First-principles data

EtI adsorbed on amorphous Si2N2O with 1.7 NH2, 3.4 OH and 3.4 NH per nm², coverage 0.85 per nm², intact / r²SCAN+rVV10 (remark: one small patch, and a learned potential made the glass; the surface is metastable, as it has a lower form) / E_def(surface): 0.01 eV / adsorbate deformation energy: 0.00 eV / ΔE_int of the deformed adsorbate and slab: -0.54 eV / dispersion component of the adsorption energy from the nonlocal correlation functional: -0.27 eV
free-standing SnO₂(101) thin film (rutile, P42/mnm, 5 cation layers), pristine surface / one-shot HSE06 on r²SCAN+rVV10 orbitals and geometries (remark: not checked against measurements; a one-shot gap may be too wide; the k-mesh can miss a band edge) / electron affinity (EA) based on the bulk conduction band edge, averaged over the top and bottom surfaces: 5.81 eV